First-principles data

[r²SCAN+U] NiGeO3(110) surface [C2/c]: IP = 7.02 eV